Simulation summary

LAK on r2SCAN geometries gives a Zn atom (bonded to 4 O; 2.78 Å from the defect) at an O vacancy (charge +2; the missing O was bonded to 1 In and 3 Zn; nearest metals Zn at 2.1 Å, In at 2.2 Å, Zn at 2.7 Å, Zn at 2.8 Å and Ga at 3.3 Å) in a-InGaZnO4 at a low density of 5.53 g/cm³ (remark: such values missed their lab check; a learned potential made the glass) a nuclear quadrupole coupling constant C_Q of ⁶⁷Zn of 18.4 MHz.